Computed values

alpha-alumina, (C_{O} + Zn_{Al}) complex, charge -1, spin 1, about C1 symmetry, nucleus: Zn with 4 O at 1.95 to 2.16 Å and 1 C at 2.14 Å, part of the defect, 2.14 Å from the atom with the most spin by PBEsol on HSE06 geometries (remark: the isotropic part lacks core polarization) → isotropic ⁶⁷Zn hyperfine coupling a 35.3 MHz, axial ⁶⁷Zn hyperfine coupling b (A∥ = a + 2b) 5.59 MHz